| Compound | Symmetry | Case | Method | Remark | Result |
|---|---|---|---|---|---|
| 2H-MoS2 (P63/mmc) with Nb on 2% of the Mo sites (3.7×10²⁰ cm⁻³) | - | bulk layered crystal, periodic array of neutral dopants, at the undoped r2SCAN+rVV10 lattice, no spin-orbit coupling | r2SCAN on r2SCAN+rVV10 geometries | not checked against measurements | rigid-band E_V − E_F of the undoped host at the same hole density 0.241 eV; rigid-band density of states at the Fermi level of the undoped host at the same hole concentration 2.3e+21 per eV per cm³ |
| adsorbed Ir(C₂H₄)F₅ on Al/Ir-terminated IrAl(110) | - | - | RPBE//rev-vdW-DF2 | the same calculation in rev-vdW-DF2 missed its lab check; some starts fell apart, so it may be short-lived | energy of formation from Ir(s), CH₄(g), HF(g) and H₂(g) 4.18 eV |
| adsorbate-free Mo(110) | - | Cl atom (bonded to 3 Mo of the surface) of the adsorbed product of the step TaCl5 → TaCl4* + Cl*, coverage 0.89 per nm² | r2SCAN ΔSCF on r2SCAN+rVV10 geometries | its lab check passed, but had no case like this; the product may have lower forms | binding energy of the Cl 2p3/2 photoemission line (zero at the Fermi level, calibrated using one measured line) 199.31 eV |
| Cl on O's site in amorphous In-Ga-Zn oxide (In:Ga:Zn = 4:2:3) | - | charge +1, as a chloride ion, with Cl bonded to Ga at 2.28 Å, Zn at 2.48 Å, Zn at 2.65 Å, In at 2.75 Å | r²SCAN | a learned potential made the glass | highest harmonic frequency from a partial Hessian of the defect atoms only 274 cm^-1; Bader charge on that Cl atom -0.62 e |
| Cl atom loss from gaseous SnCl₂(NH₂) to form SnCl(NH₂) | - | - | B2GP-PLYP-D3(BJ)//ωB97X-D3(BJ) | not checked against measurements | bond dissociation energy D_0 1.83 eV |
| amorphous phase of In-Ga-Zn-O with 2:1:2 cation stoichiometry | - | O atom (bonded to 1 In and 3 Ga; 2.95 Å from the defect) at an O vacancy (charge 0; the missing O was bonded to 1 In, 1 Ga and 1 Zn; nearest metals Ga at 1.6 Å, Zn at 1.6 Å, In at 2.0 Å, In at 3.5 Å and Ga at 3.6 Å) | r²SCAN | such values missed their lab check; a learned potential made the glass | ¹⁷O C_Q -2.29 MHz; quadrupole asymmetry parameter η 0.20 |
| NH-terminated TiN(111) (1 ML of NH on the sites of the next N layer) | - | surface Ti atom (bonded to 6 N; 1.1 Å below the surface's top heavy atom; one of 12 alike) | PBEsol ΔSCF on r2SCAN+rVV10 geometries | its lab check passed, but had no case like this; an idealized termination; its calibration, in a metal, may not carry over | binding energy of the Ti 2p3/2 photoemission line (zero at the Fermi level, calibrated using one measured line) 454.84 eV |
| parallel bilayer of ZrSe2 on GaSe midway between AbbA BcA and AbbA CaB stacking | - | sites lettered from the bottom, anions in capitals, strained to a common lattice | r2SCAN+rVV10 | not checked against measurements | ΔE relative to the AbbA BcA configuration 20.40 meV per unit cell; d_int (distance between the layers' facing atomic planes) 3.317 Å; electrostatic potential jump from the vacuum below to the vacuum above -64.9 mV |
| gas-phase dissociative electron attachment e⁻ + Rh(Me-amd)(C2H4)2 → Rh(C2H4)2⁻ + Me-amd | - | Me-amd: N,N'-dimethylacetamidinato | PBE0-D3(BJ)//ωB97X-D3(BJ) | not checked against measurements | E_th (thermochemical, 0 K) 2.14 eV |
| clean a-HfO₂ | - | ligand transfer O* + COCl2 → O-COCl* + Cl*, which hands Cl to a top Hf atom (originally bonded to 5 O), 1.19 nm² cell | rev-vdW-DF2//r2SCAN+rVV10 | not checked against measurements; one patch of a glass that a learned potential made | energy barrier from the adsorbed state 0.35 eV; energy of the transition state relative to the isolated reactants -0.55 eV; transition-state energy relative to the final state, E_TS − E_FS 2.34 eV |
| reaction H2* → 2 H* on Si-terminated HfSi(210) (axes b < c < a) | - | - | RPBE//rev-vdW-DF2 | - | E_TS − E_IS, with the adsorbed reactant as initial state 0.65 eV; apparent activation energy relative to the gas-phase reactant 0.47 eV |
| Zn in place of one Al atom 1.1 Å below the Al-terminated Al3Ti(110) surface | - | - | RPBE on rescaled rev-vdW-DF2 geometries | the same calculation in rev-vdW-DF2 missed its lab check on pure metals | substitution energy of Zn for Al relative to bulk Zn and bulk Al 0.52 eV; E_seg (vs. equivalent site 4.0 Å deep, negative when this site is preferred) -0.03 eV |
| dissociative attachment process e + InH₃(CO) → H⁻ + InH₂(CO) in the gas phase | - | - | r2SCAN-D4//ωB97X-D3(BJ) | not checked against measurements | E_th (thermochemical, 0 K) 2.26 eV |
| a shorted capacitor of polar (Pca21) Hf0.5Zr0.5O2 (001) between Mo(110) electrodes | - | 8 cation planes thick, ordered alloy, bcc Mo strained to fit the film, abrupt single-domain model, polarization counted from cubic fluorite, with W in place of all the outermost cations and 1 O added for each outermost cation at its top interface, polarized away from the top interface, planes counted from the interface that the polarization points away from | r2SCAN+rVV10 | not checked against measurements; the film became distorted at an interface | average Bader charge of the cations in cation plane 7 2.66 e; average Bader charge of the cations in cation plane 8 2.30 e |
| 4H-SiC | - | defect pair of F in an interstitial position and F in an interstitial position, 4H polytype, charge -1, spin 1/2, about Cs symmetry, nucleus: C with 4 Si at 1.85 to 1.89 Å, 2.7 Å from the atom with the most spin | DD-PBE0 on HSE06 geometries | this charge is never the stable one | ¹³C Fermi contact term a 9.05 MHz; anisotropic ¹³C HFC A_aniso (A∥ = A_iso + 2A_aniso) 1.81 MHz; site spin magnetisation (Voronoi-cell integration) 0.015 electrons |
| Ni₂Si | No. 62 | Pt incorporated on the Ni sublattice, the 4c Ni site whose nearest neighbor is Si at 2.32 Å | r2SCAN + defect scattering theory | not checked against measurements | direction-averaged residual resistivity per atomic percent in the dilute limit 4.51 μΩ cm per at.%; a-axis residual resistivity per atomic percent in the dilute limit 4.07 μΩ cm per at.%; residual resistivity increase per at.% of defects along [010], dilute limit 3.85 μΩ cm per at.%; Δρ_0,c per at.% in the dilute limit 5.60 μΩ cm per at.% |
| second intermediate in the aqueous cleavage of the B-O bond of B(OH)F-OSi(OH)3 (a cluster model of borosilicate glass) by water (helped by H3PO4) | - | 3 further explicit waters, etchant at 1 mol/L, associative path; at this point: adduct | B3LYP-D4/C-PCM | - | B-O bond distance (bond to the leaving group) 1.479 Å |
| tetragonal ZrO₂ | - | Mn in an interstitial position | DD-RSH-CAM | a lower state may be missing; less sure for a partly filled d or f shell; an unsure finite-size correction; the carriers may be the host's own; a charge may not be stable; this method missed its lab check | (+7/+6) level relative to the valence band maximum 0.91 eV; (+7/+6) level's depth below the conduction band minimum 5.76 eV |
| polar orthorhombic (Pca21) HfO2 with Y on 12.5% of the cation sites, Ti on 6.25% of the cation sites and compensating vacancies on 3.12% of the O sites | - | stress-free, one quasi-random Hf26Y4Ti2O62 cell, single domain, axis 1 the long one and 3 along the polarization as counted from fluorite | LDA | not checked against measurements; the polar phase is strongly distorted | elastic constant C11 376 GPa; elastic constant C22 405 GPa; elastic constant C33 403 GPa; elastic constant C23 141 GPa; elastic constant C13 123 GPa; elastic constant C12 158 GPa |
| polar orthorhombic (Pca21) Hf0.5Zr0.5O2 with Sn on 6.25% of the cation sites and uncompensated vacancies on 3.12% of the O sites | - | stress-free, one quasi-random Hf15Zr15Sn2O62 cell | r2SCAN+rVV10 | - | theoretical density 8.139 g/cm³; effective frequency of the polar lattice vibrations 301 cm^-1 |
| an O vacancy with added 2 H near the interface of amorphous Al2O3 on amorphous InGa3Zn2O8 | - | 1.1 Å into the amorphous InGa3Zn2O8 from interface 1 | HSE | one site in one model; a lower structure may be missing; the passivant doesn't stay bonded at the defect; includes a wider rearrangement of the stack; not checked against measurements | binding energy of 2 H relative to free atoms (positive = bound), with the Fermi level at the valence band maximum of amorphous InGa₃Zn₂O₈ 9.90 eV; E_b relative to 2 free H atoms (positive if bound), E_F at midgap of a-InGa₃Zn₂O₈ 7.04 eV |
| aqueous-phase reaction of F⁻ with Si(SiH₃)₃-SiH₃ (Si cluster model) that breaks the Si-Si bond | - | 3 further explicit waters, etchant at 1 mol/L, direct path with no adduct | ωB97M-V/C-PCM//B3LYP-D4 | this method missed its lab check; the change with temperature is unreliable | log10 of the reaction rate per bond in 1/s from the Eyring equation at 80 °C with 1 M etchant -7.3 |
| the aqueous conversion of [B(C2H3O2)(OH)2] (trigonal planar, singlet, ligand bound by 1 carboxyl O) to [B(C2H3O2)(OH)2(H2O)] (tetrahedral, singlet, ligand bound by 1 carboxyl O) | - | balanced by liquid water; ligand, in any protonation state: acetate | PBE0-D3(BJ)/SMD//B3LYP-D4 with no outer waters | not checked against measurements | standard Gibbs free energy change at 25 °C 26.7 kJ mol⁻¹ |
| gaseous W(NH2)2 | - | name: diamidotungsten | B2GP-PLYP-D3(BJ)//ωB97X-D3(BJ) | not checked against measurements; a ground state's spin is unsure; spin-contaminated | vertical electron affinity (VEA) 0.62 eV |
| LaF₃ surface with (0001) orientation | - | ligand transfer F* + TiCl4 → Cl* + TiFCl3, which hands Cl to a top La atom (originally bonded to 9 F), 1.33 nm² cell | r2SCAN+rVV10 | other bonds change too; the saddle may be that of another motion | atomic charge of the reacting La atom at the transition state from Bader analysis 2.36 e; atomic charge of the reacting F atom at the transition state from Bader analysis -0.74 e; atomic charge of the reacting Ti atom at the transition state from Bader analysis 2.19 e; atomic charge of the reacting Cl atom at the transition state from Bader analysis -0.66 e |
| hydroxylated alpha-Al₂O₃ (0001) carrying 15.3 × 10¹⁴ bridging OH/cm² | - | band of the antisymmetric deformation of CH3 bonded to Si (6 modes per cell) at the reacting site after the step O-H* + SiMe3Cl → O-SiMe3* + HCl, 1.4 nm² cell | rev-vdW-DF2 | not checked against measurements; the product may have lower forms | integrated IR absorption intensity per cell, polarised along the surface normal 8.7 km/mol |
| wurtzite GaN | - | defect pair of H in an interstitial position and As incorporated on the N sublattice, net spin 1 μB at charge 0 and 0 μB at charge -1, in a metastable form at charge 0 | HISS | one charge is never the lowest (negative U) | offset ΔQ of the potential energy curve minima for charge states 0 and -1 1.97 amu^½ Å; maximum atomic displacement between charge states 0 and -1 0.22 Å |
| a-InGaZnO₄ (cooling rate 270 K/ps) | - | O atom (neighbours Ga at 1.81 Å (which has 4 O), In at 2.09 Å (6 O), In at 2.14 Å (6 O)), defect-free, quenched sample 6 | HSE06 ΔSCF on r2SCAN geometries | not checked against measurements; a learned potential made the glass | O 1s core-level binding energy shift relative to the O average in the defect-free film -0.11 eV |
| gaseous CoH(CO)4 | - | name: tetracarbonylhydridocobalt | ωB97M-V without VV10//ωB97X-D3(BJ) | not checked against measurements | average static electronic dipole polarizability 13.0 Å^3 |
| [Pd(OH)₄]²⁻ dissolved in water | - | square planar, singlet | B3LYP-D4/C-PCM with no outer waters | - | max. harmonic vib. freq. 3794 cm^-1 |
| [Ru(C₄H₅NO₄)(H₂O)₃]⁺ dissolved in water | - | octahedral, doublet, ligand bound by 1 amine N and 2 carboxyl O; ligand, in any protonation state: L-aspartate | B3LYP-D4/C-PCM with no outer waters | - | shortest Ru–O bond distance to the ligand's carboxyl O 1.983 Å; Ru–O(ligand carboxyl) bond length (max.) 1.992 Å; Ru–N(amine) bond length 2.060 Å; shortest Ru–OH2 bond length 2.086 Å; longest Ru–water bond distance 2.154 Å |
| gas-phase dissociative ionization e⁻ + GaCl2(dmp) → GaCl(dmp)⁺ + Cl + 2 e⁻ | - | dmp: 3-dimethylaminopropyl | B2GP-PLYP-D3(BJ)//ωB97X-D3(BJ) | not checked against measurements | E_th (thermochemical, 0 K) 10.17 eV |